At the DFT (PBEsol) level, monoclinic MnCo6 (space group C2/m, monoclinic) (remark: doubtful) shows a volume of 10.3 Å³/atom.
At the hybrid DFT (HSE06) level, orthorhombic calcium metaborate (space group Cccm, orthorhombic) shows a calculated band gap of 7.45 eV.
According to MACE-MPA-0 (machine-learned potential), trigonal Ag3PrBi2 (space group P-3m1, trigonal) (remark: without LO-TO splitting) has a highest zone-center phonon of 113 cm-1.
According to DFT (PBEsol), Zr3Sc3Rh4In6 (space group Amm2) (at 8 GPa) has a density of states within about 0.4 eV of the Fermi level of 0.562 states/eV per atom.